DFT results

## the gas-phase dissociative electron attachment e⁻ + RuO2Br → RuOBr⁻ + O
ωB97M-V//ωB97X-D3(BJ) results
remark: not checked against measurements; unsure, as CCSD(T) disagrees
0 K thermochemical limit for the reaction: 2.05 eV

## gas-phase dissociative electron attachment e⁻ + MoCl4(NMe2) → MoCl4 + NMe2⁻
r²SCAN-D4//ωB97X-D3(BJ) results
remark: not checked against measurements
0 K thermochemical limit for the reaction: 1.39 eV

## gas-phase DEA channel AlCl(AsH3) + e⁻ → AlCl⁻ + AsH3
PBE0-D3(BJ)//ωB97X-D3(BJ) results
remark: not checked against measurements
0 K thermochemical limit for the reaction: -0.13 eV

## gas-phase dissociative electron attachment e⁻ + AlMe2(iBu) → AlMe2 + iBu⁻
CCSD(T)//ωB97X-D3(BJ) results
remark: not checked against measurements
0 K thermochemical limit for the reaction: 3.29 eV

## gas-phase dissociative electron attachment e⁻ + InMe(OH)2 → InMe(OH)⁻ + OH
B2GP-PLYP-D3(BJ)//ωB97X-D3(BJ) results
remark: not checked against measurements
0 K thermochemical limit for the reaction: 2.07 eV

## the gas-phase dissociative ionization e⁻ + N2O → NO + N⁺ + 2 e⁻, parent molecule: nitrous oxide
CCSD(T)//ωB97X-D3(BJ) results
0 K thermochemical limit for the reaction: 19.29 eV

## gas-phase dissociative electron attachment e⁻ + B(OMe) → B⁻ + OCH3
B2GP-PLYP-D3(BJ)//ωB97X-D3(BJ) results
remark: not checked against measurements
0 K thermochemical limit for the reaction: 6.00 eV

## the gas-phase dissociative ionization e⁻ + Co(CO)2(NO)(N2) → Co(CO)2(N2) + NO⁺ + 2 e⁻
r²SCAN-D4//ωB97X-D3(BJ) results
remark: not checked against measurements
0 K thermochemical limit for the reaction: 11.98 eV

## gas-phase dissociative ionization e⁻ + WO2Me2 → W(O)Me2 + O⁺ + 2 e⁻
PBE0-D3(BJ)//ωB97X-D3(BJ) results
remark: not checked against measurements; a ground state's spin is unsure
0 K thermochemical limit for the reaction: 21.36 eV

## gas-phase dissociative electron attachment e⁻ + MoMeCl4 → MoCl4⁻ + CH3
PBE0-D3(BJ)//ωB97X-D3(BJ) results
remark: not checked against measurements
0 K thermochemical limit for the reaction: -1.73 eV

## the gas-phase dissociative ionization e⁻ + SiClBr3 → SiBr3⁺ + Cl + 2 e⁻
r²SCAN-D4//ωB97X-D3(BJ) results
remark: not checked against measurements
0 K thermochemical limit for the reaction: 12.06 eV

## gas-phase ion-pair formation e⁻ + AlMeI2 → AlMeI⁺ + I⁻ + e⁻
ωB97M-V//ωB97X-D3(BJ) results
remark: not checked against measurements
0 K thermochemical limit for the reaction: 7.21 eV

## electron-impact ion-pair formation from gas-phase SnH2Cl giving rearranged SnHCl⁺ and H⁻
ωB97M-V//ωB97X-D3(BJ) results
remark: not checked against measurements
0 K thermochemical limit for the reaction: 9.32 eV

## gas-phase electron-impact dissociative ionization RhS + e⁻ → S⁺ + Rh + 2e⁻
CCSD(T)//ωB97X-D3(BJ) results
remark: not checked against measurements; some of this molecule's thresholds have a large triples correction; a ground state's spin is unsure; an atom's spin-orbit lowering may be too small
0 K thermochemical limit for the reaction: 13.80 eV

## gas-phase dissociative ionization e⁻ + InMe2(iBu) → InMe2 + iBu⁺ (rearranged) + 2 e⁻
B2GP-PLYP-D3(BJ)//ωB97X-D3(BJ) results
remark: not checked against measurements
0 K thermochemical limit for the reaction: 9.02 eV

## gas-phase dissociative electron attachment e⁻ + YH(NHMe)2 → Y(NHMe)2 + H⁻
CCSD(T)//ωB97X-D3(BJ) results
remark: not checked against measurements
0 K thermochemical limit for the reaction: 2.29 eV

## the gas-phase dissociative ionization e⁻ + FeCp(SiH3)(CO) → FeCp(SiH3)⁺ (rearranged) + CO + 2 e⁻
r²SCAN-D4//ωB97X-D3(BJ) results
remark: not checked against measurements
0 K thermochemical limit for the reaction: 8.90 eV

## the gas-phase dissociative ionization e⁻ + TiF2(OH) → TiF2⁺ + OH + 2 e⁻
B2GP-PLYP-D3(BJ)//ωB97X-D3(BJ) results
remark: not checked against measurements
0 K thermochemical limit for the reaction: 13.07 eV

## the gas-phase dissociative ionization e⁻ + PbOF2 → PbF2 + O⁺ + 2 e⁻
PBE0-D3(BJ)//ωB97X-D3(BJ) results
remark: not checked against measurements
0 K thermochemical limit for the reaction: 14.28 eV

## gas-phase dissociative ionization e⁻ + Ga(O)Me → GaMe⁺ + O + 2 e⁻
ωB97M-V//ωB97X-D3(BJ) results
remark: not checked against measurements
0 K thermochemical limit for the reaction: 12.04 eV

## electron-induced dipolar dissociation of gaseous NbO(NH2) into O⁻ and Nb(NH2)⁺
r²SCAN-D4//ωB97X-D3(BJ) results
remark: not checked against measurements
0 K thermochemical limit for the reaction: 12.58 eV

## dissociative attachment process e + CClBr2I → Cl⁻ + CBr2I in the gas phase
r²SCAN-D4//ωB97X-D3(BJ) results
remark: not checked against measurements
0 K thermochemical limit for the reaction: -0.88 eV

## dissociative attachment process e + NbO2(OH) → O⁻ + NbO(OH) in the gas phase
B2GP-PLYP-D3(BJ)//ωB97X-D3(BJ) results
remark: not checked against measurements
0 K thermochemical limit for the reaction: 5.56 eV

## the gas-phase dissociative electron attachment e⁻ + MoOCl(NEt2) → MoO(NEt2) + Cl⁻
ωB97M-V//ωB97X-D3(BJ) results
remark: not checked against measurements; a ground state's spin is unsure
0 K thermochemical limit for the reaction: 0.90 eV